isolated neutral Ge–Tc atom pair, lowest-lying state found, measured from the free-atom dissociation limit; scalar-relativistic r2SCAN (remark: not checked against measurements); E_int at R = 0.7 Å 626.4 eV; E_int at R = 0.8 Å 377.1 eV; E_int at R = 0.9 Å 236.3 eV
isolated neutral N–Ne atom pair, lowest-lying state found, measured from the free-atom dissociation limit; scalar-relativistic LDA (remark: not checked against measurements); E_int at R = 0.07 Å 9165.5 eV; E_int at R = 0.1 Å 5461.7 eV; E_int at R = 0.125 Å 3831.2 eV; E_int at R = 0.15 Å 2812.8 eV; E_int at R = 0.2 Å 1679.4 eV; E_int at R = 0.25 Å 1108.2 eV